bare α-Al2O3(0001), ordered monolayer of the carboxylic acid C7H5F9O2 (R-COOH → RCOO* + H*, R = 1H,1H,2H,2H-perfluorohexyl, H* on a surface anion), 2.04 molecules per nm², 2 per cell; rev-vdW-DF2 (remark: this kind of calculation missed its lab check; such tilts were far too large; includes a rearrangement of the surface; a surface atom has sunk, which raises the work function, and another form may be as low); mean tilt angle θ of the tails relative to the surface normal 70.5 deg
CH3C(CH2)CH3 surface species on a NiAl(100) slab with aluminum termination; optB88-vdW//rev-vdW-DF2 (remark: the same calculation in rev-vdW-DF2 missed its lab check on binding energies); Gibbs free energy change on adsorption (harmonic) at 200 °C and 10 Pa -0.39 eV; Gibbs free energy change on adsorption (harmonic) at 300 °C and 10 Pa -0.12 eV; Gibbs free energy change on adsorption (harmonic) at 400 °C and 10 Pa 0.14 eV
otherwise clean GaSb(110) surface, reaction AsH2C(CH3)3(g) + Cl* → AsHC(CH3)3* + HCl(g) (exchange with a surface group; the molecule's H atom bonds to the surface group's Cl atom, and the rest of the molecule stays on the surface) at a surface Ga atom, H on an adjacent Sb, 1.58 nm² surface cell; r2SCAN+rVV10; Bader charge of the reacting Cl atom at the transition state -0.36 e; Bader charge of the reacting As atom at the transition state 0.22 e; Bader charge of the reacting H atom at the transition state 0.33 e
a free-standing (101) film of 8 cation layers cut from polar orthorhombic (Pca21) Hf0.5Zr0.5O2, polar axis c, Hf and Zr in alternate planes, with 3 HF taken up on each face per 37 Å² cell; r2SCAN+rVV10 (remark: not checked against measurements; it may have no barrier to the lower form; sensitive to the arrangement of H; only metastable); ΔE_vac (P+ surface minus P− surface) -2.49 eV
pseudomorphic Al0.25Ga0.75N/GaN(0001), N atom (bonded to 1 Al at 1.90 Å and 3 Ga at 1.95 to 1.96 Å; 3.2 Å from the defect's centre; 1.0 Å into the Al0.25Ga0.75N from the interface at the Ga face (0001) of GaN) at an N vacancy (charge 0; spin moment 1 μB; 1.0 Å into the Al0.25Ga0.75N from the interface at the Ga face (0001) of GaN) in a stack; HSE06 (remark: one small model of the interface; the alloy is an ordered stand-in); ground-state IAO charge of N -0.90 e
Hf(CH3O)(ads) → Hf(ads) + CH3O(ads) on HfSi(210) (b < c < a), Si termination; rev-vdW-DF2 (remark: this method puts whole depositions too far uphill); Δ_rE for separately adsorbed species 0.98 eV
MgZnO2 in Pmc21, Ag on Mg's site, an ordered alloy; r2SCAN (remark: the spin is unsure); unpaired electron count at charge +1 2; unpaired electron count at charge 0 1; unpaired electron count at charge -1 0.0; Ag local moment for q = +1 (PAW sphere) 0.53 μB; Ag local moment for q = 0 (PAW sphere) 0.36 μB
α-quartz GeO2 in P3121, Al on Ge's site, charge +1, spin 1, about C2 symmetry, nucleus: Ge with 4 O at 1.73 to 1.76 Å, 4.02 Å from the atom with the most spin, mean of 2 alike; HSE06 (remark: the isotropic part lacks core polarization); ⁷³Ge principal hyperfine coupling constant of smallest magnitude 0.63 MHz; ⁷³Ge A-tensor principal component (second largest in magnitude) 0.73 MHz; largest-magnitude principal value of the ⁷³Ge hyperfine tensor 0.75 MHz
pristine Ru(0001), band of the symmetric N-C stretch of CH3 bonded to N (one mode per cell) at the reacting site after the step SiMe3* → SiMe2* + Me* (earlier: SiMe3(NMe2) dissociates at its bond to NMe2), 1.0 nm² surface cell; PBEsol (remark: the product may have lower forms); d_avg of the bonds involved in the stretching mode 1.456 Å
the reaction MoCp2Cl2* → MoCp2Cl* + Cl* on Mo(110) precovered with 6.8 Cl per nm², 1.75 nm² cell; harmonic transition-state theory on rev-vdW-DF2 (remark: this method missed its lab check on clean surfaces' barriers; an adsorbed state may be short-lived; no saddle, as the path falls straight to the products; may be too fast, as any rise to the separated fragments isn't counted); log10 k_fwd (s⁻¹) at 200 °C 9.9; log10 k_fwd (s⁻¹) at 300 °C 10.4; log10 k_fwd (s⁻¹) at 400 °C 10.7
beta-Ga2O3 in C2/m, C on O's site next to Zn on Ga's site, charge 0, spin 1/2, on the Ga site with 4 O at a mean 1.84 Å and the O site with 3 Ga at a mean 1.87 Å, about C1 symmetry, nucleus: Ga with 4 O at 1.80 to 2.00 Å, 2.8 Å from the atom with the most spin; r2SCAN on HSE06 geometries; C_Q(⁶⁹Ga) 48.1 MHz; spin density integrated over the atom's Voronoi cell 0.013 electrons
Nb2N in P-31m, In on Nb's site, rich limits set by the pure elements or spontaneous vacancies, ignoring other compounds; r2SCAN (remark: not checked against measurements); heat of solution of bulk indium at the Nb-rich limit 2.87 eV; heat of solution of bulk indium at the N-rich limit 1.29 eV
initially bare Si(111), with adatoms and rest atoms (2×2), after adsorbing 5.9 HCl per nm², 1.53 nm² cell; r2SCAN+rVV10 (remark: a rebuilt layer, which a real surface needn't reach); q_Si from Bader analysis before modification, averaged over surface Si that will bond to 1 added H 0.03 e; mean Bader charge of surface Si bonded to 1 added H, after modification 0.74 e; mean Si–Si back-bond length before modification, for back bonds that stay intact, surface Si bonded to 1 of the added H 2.383 Å; mean Si–Si back-bond length after modification, intact back bonds of surface Si bonded to 1 added H 2.344 Å
V-doped 2H-MoS2 (P63/mmc) with 3.12% of Mo sites substituted (5.8×10²⁰ cm⁻³), layered crystal in bulk form, neutral dopant superlattice, r2SCAN+rVV10 cell parameters of the undoped host, SOC excluded; LAK on r2SCAN+rVV10 geometries (remark: the same calculation in HSE06 missed its lab check); computed E_g(doped) − E_g(undoped), taken between host-like band edges -0.043 eV
M-phase (P21/c) Hf0.5Zr0.5O2 (001) film with 6 layers of metal ions and vacuum on both sides, 2×1 lateral cell, Hf and Zr alternating plane by plane, bare surfaces, 1 Zn on Hf sites and 1 O vacancy per 53 Å² cell, dopants at the outermost cation layer, face with the lower vacuum level before doping; PBEsol on r2SCAN+rVV10 geometries (remark: not checked against measurements); ΔE_sol for host + wurtzite ZnO → doped host + monoclinic HfO2 -0.331 eV per Zn; change in vacuum level difference upon doping (initially higher-E_vac face minus initially lower-E_vac face) 0.06 eV
amorphous gallium zinc oxide with an atomic Ga:Zn ratio of 2:1, Ga atom (neighbours O at 1.82, 1.84, 1.90 and 1.94 Å; nearest metal Zn at 2.84 Å; 3.3 Å from the defect) at interstitial H (charge +1; as a hydroxyl; nearest metals Ga at 2.3 Å, Ga at 2.6 Å, Ga at 2.7 Å, Ga at 3.1 Å and Ga at 3.3 Å); r2SCAN ΔSCF (remark: not checked against measurements; a learned potential made the glass; includes a lasting rearrangement of the glass; without the cell's charged background, about 0.2 eV higher per unit of positive charge); core-electron binding energy shift ΔCEBE of Ga 2p from the Ga mean in the defect-free film 0.26 eV
pristine Cu(111) surface, reaction GeH4 → GeH3* + H* (dissociative adsorption), 0.88 nm² supercell; r2SCAN+rVV10 (remark: not checked against measurements); E_ads of the unreacted molecule (negative = bound) -0.40 eV; reaction energy from separated reactants to product -1.18 eV
iridium monosilicide in Pnma, No. 62, solute Be atoms, element-rich limits at μ_i = μ_i(pure element) or where a vacancy formation energy reaches zero, other compounds neglected; r2SCAN (remark: not checked against measurements); Ir-rich equilibrium activation enthalpy of interstitial diffusion, with its most stable site as the zero of energy 1.78 eV; Si-rich equilibrium activation enthalpy of interstitial diffusion, with its most stable site as the zero of energy 1.91 eV
polar Pca2₁ ZrO2 with cation-site fractions of 6.25% Y and 6.25% Nb, (001) thin film, in-plane biaxial strain +2%, one Zr28Y2Nb2O64 quasirandom supercell, homogeneous ferroelectric switching along the polar/spacer layer-exchange path; r2SCAN (remark: the same calculation in r2SCAN+rVV10 missed its lab check; real films switch at far lower fields); intrinsic coercive field from the maximum slope of the switching path, forward 20.7 MV/cm; homogeneous-switching coercive field from the path's steepest slope, backward 23.8 MV/cm
aluminium nitride, defect pair of a nitrogen self-interstitial and a nitrogen self-interstitial, charge -1, spin 1/2, about C1 symmetry, nucleus: Al with 4 N at 1.82 to 1.90 Å, 4.18 Å from the atom with the most spin; HSE06 (remark: the isotropic part lacks core polarization); isotropic hyperfine parameter a for ²⁷Al 6.71 MHz; ²⁷Al dipolar hyperfine coupling b (A_∥ = a_iso + 2b) 1.65 MHz
the aqueous conversion of [Sc(NO3)(OH)(H2O)4]⁺ (distorted pentagonal bipyramidal, singlet, ligand bound by 2 O) to [Sc(NO3)(OH)(H2O)3]⁺ (octahedral, singlet, ligand bound by 2 O), balanced by liquid water; ligand, in any protonation state: nitrate; ωB97M-V/SMD//B3LYP-D4 with no outer waters (remark: not checked against measurements); standard Gibbs energy difference (products − reactants) at 25 °C 20.4 kJ mol⁻¹
arsenic vacancy near the Al2O3/In0.5Ga0.5As(110) interface, interface 1 (Al2O3 on the upper (110) face of In0.5Ga0.5As), 5.0 Å into In0.5Ga0.5As, bonded to 2 Ga + 2 In; TASK (remark: one site in one model; includes a wider rearrangement of the stack; not converged with the cell's size; the same calculation in HSE06 missed its lab check); effective U for charge state -1 1.12 eV; effective U for charge state -2 -0.21 eV
non-crystalline In–Ga–Zn oxide with [In]:[Ga]:[Zn] = 3:2:1, O atom (bonded to 2 In, 1 Ga and 1 Zn at 1.82 to 2.52 Å), defect-free, melt-quenched sample 7; r2SCAN with semicore states (remark: such values missed their lab check; a learned potential made the glass); nuclear quadrupole coupling constant C_Q of ¹⁷O -3.02 MHz
dititanium nitride in P4_2/mnm, No. 136, sulfur interstitial, host N forced off its site and replaced there by S, exposed to 1 bar H2S + 1 bar H2, compound formation suppressed; r2SCAN+rVV10 on rescaled r2SCAN geometries (remark: not checked against measurements; the lowest interstitial has a host atom off its site, which may take a high barrier to reach; in the undisturbed crystal it would dissolve less, bind to vacancies more strongly and perhaps move faster; beyond the dilute limit, so only a formal value); log10 of the sulfur solubility (atoms per host atom) at 100 °C -0.7; log10 of the sulfur solubility (atoms per host atom) at 400 °C -1.5; log10 of the sulfur solubility (atoms per host atom) at 800 °C -1.8
a free-standing (011) film of 8 cation layers cut from polar orthorhombic (Pca21) HfO2, polar axis c, with 2 × (OH⁻ added on the positive face and H⁺ added on the negative face) per 37 Å² cell; r2SCAN+rVV10 (remark: not checked against measurements; the bare film is only metastable; it may have no barrier to the lower form; sensitive to the arrangement of H; only metastable); ionization potential change ΔI compared with the bare slab (bulk valence band top to vacuum level, both faces averaged) -0.56 eV
amorphous gallium zinc oxide with an atomic Ga:Zn ratio of 1:5, O atom (bonded to 4 Zn; 3.89 Å from the defect) at interstitial H (charge -1; as a hydroxyl; nearest metals Zn at 2.4 Å, Zn at 2.5 Å, Zn at 2.5 Å, Zn at 2.8 Å and Zn at 3.1 Å); LAK on r2SCAN geometries (remark: such values missed their lab check; a learned potential made the glass; it may ionize in a larger cell; metals trap two of the electrons, and in HSE06 such forms are almost never as stable as charge +1); nuclear quadrupole coupling constant C_Q of ¹⁷O -1.61 MHz
amorphous indium zinc oxide with an atomic In:Zn ratio of 1:1, In atom (bonded to 6 O; 3.69 Å from the defect) at interstitial H (charge -1; as a hydroxyl; nearest metals In at 2.6 Å, In at 2.7 Å, In at 3.2 Å, In at 3.2 Å and In at 3.4 Å); LAK on r2SCAN geometries (remark: such values missed their lab check, which had only other elements; a learned potential made the glass; it may ionize in a larger cell; metals trap two of the electrons, and in HSE06 such forms are almost never as stable as charge +1); ¹¹⁵In C_Q -202 MHz
reaction Al(C2H5)2(Cp)* → Al(C2H5)2* + (Cp)* on Al/Cu-terminated θ-CuAl2(101); optB88-vdW//rev-vdW-DF2 (remark: the same calculation in rev-vdW-DF2 missed its lab check); activation energy (E_a) relative to the adsorbed reactant state 0.36 eV; transition-state energy relative to the gas-phase reactant -1.08 eV
the aqueous cleavage of the Ti-N bond of TiF3-NHTi(OH)3 (a cluster model of the oxidised surface of a nitride of Ti) by HO2⁻ (keeping its O-O bond), 3 further explicit waters, etchant at 1 mol/L, a path on which the metal first binds the new group; ωB97M-V/SMD//B3LYP-D4 (remark: this method missed its lab check; includes the metal's uptake of water; the metal may hold too few waters; forms with a further bridge, which can be much lower, were left out); reactant complex (RC) electronic energy relative to infinitely separated reactants -233.9 kJ mol⁻¹; electronic energy of TS1 (Ti–O bond formation) relative to the isolated reactants -199.8 kJ mol⁻¹; electronic energy of the first intermediate (bond intact, new non-water ligand on the metal) relative to the separated reactants -217.0 kJ mol⁻¹; electronic energy of the hydrogen-transfer transition state (TS2) referenced to the infinitely separated reactants -193.8 kJ mol⁻¹; electronic energy of IM2 (uncleaved, with a new non-water group attached to the metal) relative to the sum of the isolated reactant energies -239.1 kJ mol⁻¹; electronic energy of TS3 (2 H transfers) relative to the separated reactants -223.8 kJ mol⁻¹
homogeneous gas-phase step Cu(Me-amd) + H ⟶ Cu(CH3NC(CH2)NCH3) + H2, with Me-amd = N,N'-dimethylacetamidinate, Me-amd: N,N'-dimethylacetamidinate; ωB97X-D3(BJ); molar activation entropy from infinitely separated reactants along the doublet reaction path at 1 bar and 298 K -98.7 J/(mol K); vibrational zero-point component of Δ‡H on the doublet PES referenced to the separated reactants -6.6 kJ mol⁻¹
initially bare α-MoO3(010) slab carrying 5.4 adsorbed HBr per nm², 1.29 nm² supercell; r2SCAN+rVV10 (remark: a rebuilt layer, which a real surface needn't reach; the slab may be too thin); vacuum level shift relative to the unmodified surface, referenced to the electrostatic potential deep in the slab -0.56 eV
α-AlF3(01-12) decorated with a single added AlF3 unit, reaction Al* + 3 F* + Htfac(g) → AlF2(tfac)(g) + HF(g) (tfac = trifluoroacetylacetonate) at the added Al atom (originally bonded to 5 F), 1.92 nm² supercell; RPBE//r2SCAN+rVV10 (remark: r2SCAN+rVV10 missed its lab check on which materials etch); net reaction energy per atom removed 1.08 eV